DFT results

We ran r2SCAN+rVV10 on a Rh monomer on Ag(111) and found that its adatom–Ag bond length (shortest) at the lowest-barrier diffusion transition state is 2.59 angstrom, its adatom height at the transition state of the easiest hop, relative to the clean surface's outermost atom is 1.94 angstrom, its Bader charge at the saddle point for the most favorable hop is -0.05 e and its magnitude of the adatom's Hirshfeld spin moment at the transition state of the lowest-barrier hop is 1.31 μB.